Computed values

a-C:H network whose H atomic fraction is 36% (represented by C₉₆H₅₄), reaction C=C + HF → C(F)-CH of one molecule with one C=C bond, at one 1.35 Å bond picked for a low transition state, with the attacked C bonded to 3 C, and the double bond's other C to 3 C at angles of 109° and 115° to the bond by r2SCAN on r2SCAN+rVV10 geometries (remark: the same calculation in r2SCAN+rVV10 missed its lab check on reaction energies; the glass is a bond-switching model) → ΔE_rxn (vs. free molecule + empty glass, negative = favourable) 0.10 eV
the reaction AlH3F* → AlH2F* + H* on Al-terminated γ-TiAl(110) by optB88-vdW//rev-vdW-DF2 (remark: this method puts whole depositions too far uphill; a bond is so stretched that an adsorbate may be little more than its pieces) → energy of reaction with all species adsorbed separately -0.11 eV
methylated amorphous SiO₂ as a model for SiOCH, with 2.8 Si–CH₃ nm⁻² and 1.4 OH nm⁻², reaction O-H* + Ta(NMe2)5 → O-Ta(NMe2)4* + HNMe2 (Ta(NMe2)5 = pentakis(dimethylamido)tantalum), surface cell area 1.45 nm² by rev-vdW-DF2//r2SCAN+rVV10 (remark: not checked against measurements; one patch of a glass that a learned potential made; the slab may have a lower form) → ΔE, separated reactants → adsorbed products -1.50 eV, ΔE, separated reactants → separated products -1.30 eV, desorption energy of the gaseous by-product 0.19 eV
cyclo[C(CH₂CH₃)(O)CHCHCHCH]* + O* → cyclo[C(CH₂CH₃)(O)CCHCHCH]* + OH* on Ru(101̄5) by r2SCAN+rVV10//rev-vdW-DF2 (remark: not checked against measurements) → energy of reaction with all species adsorbed separately 0.25 eV
the reaction C2H6* → 2 CH3* on Al/Rh-terminated RhAl(110) by RPBE//rev-vdW-DF2 (remark: not checked against measurements) → energy of reaction with all species adsorbed separately 1.04 eV
amorphous Si₃N₄ with surface densities of 4.3 NH₂ and 4.3 NH per nm², reaction N-H* + Ta(NtBu)(NMe2)3 → N-Ta(NtBu)(NMe2)2* + HNMe2 (Ta(NtBu)(NMe2)3 = (tert-butylimido)tris(dimethylamido)tantalum), surface cell area 1.16 nm² by HSE06-D3(BJ)//r2SCAN+rVV10 (remark: not checked against measurements; its edge-sharing tetrahedra may be unusually reactive; one patch of a glass that a learned potential made; the slab has a lower form) → ΔE, separated reactants → adsorbed products -1.57 eV, ΔE, separated reactants → separated products -1.06 eV, desorption energy of the gaseous by-product 0.52 eV
Mo(HI)(NH)* dissociation to Mo(NH)* + HI* on β-Mo₂N(001) (Mo/N termination) by r2SCAN+rVV10//rev-vdW-DF2 (remark: this method puts whole depositions too far uphill; the program warned about an electronic state) → energy of reaction with all species adsorbed separately 0.26 eV
the reaction SiCH3* → CH3* + Si* on Si-terminated ZrSi2(021) (axes c < a < b) by r2SCAN+rVV10//rev-vdW-DF2 (remark: not checked against measurements) → energy of reaction with all species adsorbed separately -0.25 eV
NH* + O* → OH* + N* on the mixed aluminum–cobalt-terminated (110) surface of CoAl by RPBE//rev-vdW-DF2 (remark: not checked against measurements) → energy of reaction with all species adsorbed separately 0.59 eV
the reaction Mo(CH2CHCH2)(CO)2* → Mo(CO)2* + CH2CHCH2* on Mo(110) by rev-vdW-DF2 (remark: this method puts whole depositions too far uphill) → energy of reaction with all species adsorbed separately -0.18 eV
CHNC(ads) → CNC(ads) + H(ads) on the Co(0001) surface by r2SCAN+rVV10//rev-vdW-DF2 (remark: not checked against measurements) → energy of reaction with all species adsorbed separately 0.19 eV
reaction W(N(CH3)2)* + O* → W(CH3NCH2)* + OH* on W(110) by rev-vdW-DF2 (remark: this method puts whole depositions too far uphill) → energy of reaction with all species adsorbed separately 0.54 eV
*AlI₂ → *AlI + *I on the Al/Ni-terminated NiAl(110) facet by RPBE//rev-vdW-DF2 (remark: this method puts whole depositions too far uphill) → energy of reaction with all species adsorbed separately -0.08 eV
the reaction cyclo[CH2CH2CH2CHCH2CH2CHCH]* → cod* + H* on Si-terminated PtSi(011) (axes b < a < c), cod: 1,5-cyclooctadiene by rev-vdW-DF2 (remark: not checked against measurements) → energy of reaction with all species adsorbed separately 0.19 eV
Al(CH₃CH(CH₂)CH₃)3* + CuCl* → Al(CH₃CH(CH₂)CH₃)3Cl* + Cu* on the Al-terminated θ-CuAl₂(001) surface by r2SCAN+rVV10//rev-vdW-DF2 (remark: this method puts whole depositions too far uphill; the surface itself rearranges) → energy of reaction with all species adsorbed separately -0.13 eV
the reaction chain-C6* → 2 CCC* on Rh(111), chain-C6: a chain of bare carbon atoms by RPBE//rev-vdW-DF2 (remark: not checked against measurements) → energy of reaction with all species adsorbed separately 0.28 eV